With PET-OMat-S (machine-learned potential), we obtain for MgBeZn4S6 (P3m1, No. 156) an elastic modulus C44 of 27.62 GPa, a Voigt-Reuss-Hill Poisson ratio ν_VRH of 0.297, a vL (polycrystal) of 5.689 km/s, a polycrystalline shear wave velocity of 3.059 km/s and a Debye temperature from elastic constants of 376.4 K. With PET-OMat-S (machine-learned potential), we obtain for TiAlC2 (P4/mmm, No. 123) an elastic modulus C44 of 80.87 GPa, a Voigt-Reuss-Hill Poisson ratio ν_VRH of 0.284, a vL (polycrystal) of 9.263 km/s, a polycrystalline shear wave velocity of 5.086 km/s and a Debye temperature from elastic constants of 783.1 K.